Computed values

The (010) face of ordered Ga<sub>0.75</sub>Al<sub>0.25</sub>As (space group Cm) (8.2 Å thick film) was studied in HSE06@PBE, where its calculated VBM–CBM gap equals 1.71 eV. When Ga0.75Al0.25As (alloy, F-43m) is measured, the band gap is 1.81 eV (film, 300 K, direct, reflectivity).

Within DFT-LDA, CaF2-type cobalt disilicide is found to have a density of electronic states g(E) within roughly 0.2 eV on either side of the Fermi level of 0.332 states/eV per atom and a mean Fermi velocity ⟨v<sub>F</sub>⟩ of 7.655 10⁵ m/s.